Calculated properties

[r²SCAN] (0 0 1) CrPd2Au6 surface in C2/m, monoclinic, 6.1 Å film (remark: not the ground state): DOS within ~0.2 eV of EF = 0.483 states/eV per atom, spin polarisation near the Fermi level = 25.55 %, max. atomic spin moment ms = 3.716 Bohr magnetons
[rMS-RPBEl] CaV2O5 in P21/m, monoclinic: calculated width of the largest electronic gap close to EF = 1.921 eV, calculated occupied-unoccupied gap = 1.159 eV
[r²SCAN] Ga5Al3N6As2 in P3m1, trigonal, neutral As antisite on the Ga site (site 5 of 5), 48-atom cell, from the pure elements (remark: doubtful): energy of formation = 3.14 eV
[PBEsol] RaO in Fm-3m, La substituting for Ra, 1 in 16 (remark: doubtful): energy of substitution = -1.21 eV
[r²SCAN] WCo3 in Pmmn, orthorhombic: heat of formation = 0.09 eV per atom
[PBEsol] Hf4Ir4Co2Ni2AlGa3 in Fmm2: magnetic moment = 0.14 μB/atom
[HSE06] Al5As2Sb3 in Cm, monoclinic: calculated Eg^dir = 2.017 eV
[MS-B86bl] ThRh2B2C in I4/mmm, (100) surface, 5.8 Å film: DOS within ~0.2 eV of EF = 0.557 states/eV per atom
[PBEsol] (3 1 1) L12 FePd3 surface, 5.8 Å film (remark: doubtful): spin polarisation near the Fermi level = -45.28 %
[HSE06] Ba4P2S in I41/amd, tetragonal, neutral interstitial P, 28-atom cell, from the pure elements (remark: doubtful: it includes the strain energy of another functional's geometry): energy of formation = 0.57 eV
[r²SCAN] RbKSn2Bi2 in P3m1, trigonal: a = 4.559 Å, unit-cell parameter c = 13.33 Å
[r²SCAN] Mg6ZnIn2 in P-62m, hexagonal, neutral missing Mg atom (12-fold site), 27-atom cell: DOS within ~0.4 eV of EF = 0.382 states/eV per atom
[vdW-DF-cx] Cu2FeSiSe4 in Fmm2, orthorhombic: calculated occupied-unoccupied gap = 0.076 eV
[r²SCAN] CaY2HfP4 in P2/m, monoclinic: a = 6.794 Å, unit-cell edge length b = 3.939 Å, unit-cell parameter c = 6.878 Å
[HSE06] (1 0 1) Ba2Cu3BiO6 surface in P4/mmm, tetragonal, 3.7 Å film: WF = 4.16 eV
[HISS] (0001) YLuO3 surface in R-3, rhombohedral, 5.0 Å film (remark: doubtful: it includes the strain energy of another functional's geometry): γ_surf = 1.53 J/m2
[HSE06] Mg2Rh6C in Fm-3m, (111) surface, 9.0 Å film: DOS within ~0.2 eV of EF = 0.449 states/eV per atom
[r²SCAN] Zr2GaSb3 in P-4m2, tetragonal, neutral Zr antisite on the Sb site (9-fold site), 24-atom cell: DOS within ~0.4 eV of EF = 0.493 states/eV per atom
[r²SCAN+D3(BJ)+SOC] (1 1 0) Ti2GeSi3 surface in Pmm2, orthorhombic, 9.0 Å film: WF = 3.95 eV
[r²SCAN] InGaAl10N10As2 in P1, triclinic: heat of formation = -1.09 eV per atom
[r²SCAN] CrAl3, (0001)-cut slab, about 9 Å thick, with Ga for the outermost Al: DOS within ~0.2 eV of EF = 0.474 states/eV per atom, spin polarisation near the Fermi level = -19.05 %, max. atomic spin moment ms = 3.342 Bohr magnetons
[PBEsol] (1 0 0) Ba2AgSbO6 surface in I4/m, tetragonal, 5.6 Å film: conduction band minimum below the vacuum level = 5.09 eV
[BEEF-vdW] (1 1 0) In2NAs surface in Pmc21, orthorhombic, 6.7 Å film: ionization potential (IP) = 5.28 eV
[LDA] Co3Al3Si in R-3m, rhombohedral, Bi-for-Si substitution, 1 in 4 (remark: doubtful: it includes the strain energy of another functional's geometry): energy of substitution = 2.78 eV
[HSE06] Ti5Al in Cmmm: Debye temperature from elastic wave velocities = 500.4 K
[AM05] (1 0 0) Tl2HgGeTe4 surface in I-42m, tetragonal, 8.3 Å film (remark: doubtful: it includes the strain energy of another functional's geometry): γ_surf = 0.19 J/m2
[r²SCAN] HfRhPtIn, (100)-cut slab, about 8 Å thick: WF = 4.31 eV
[BEEF-vdW] Hf3Ti2C2N3 in Imm2, orthorhombic, neutral missing Ti atom (next to 4 C and 2 N), 50-atom cell: DOS within ~0.4 eV of EF = 0.264 states/eV per atom
[LDA] NbMo4Cr in P4/mmm, (101) surface, 11.8 Å film (remark: doubtful: it includes the strain energy of another functional's geometry): γ_surf = 3.56 J/m2
[N12] Nb6Mn5Ru in Immm, orthorhombic, neutral missing Nb atom (next to 6 Mn, 6 Nb and 2 Ru), 24-atom cell: DOS within ~0.4 eV of EF = 0.757 states/eV per atom
[PET-OMat-S+D3(BJ) (machine-learned potential)] zinc diarsenide in P21/c, monoclinic, Mn-for-Zn substitution (site 1 of 2), 1 in 8: energy of substitution = 0.68 eV
[PBEsol] Au5Sn2Sb2 in C2/m, monoclinic, neutral Sn antisite on the Sb site, 27-atom cell: DOS within ~0.4 eV of EF = 0.369 states/eV per atom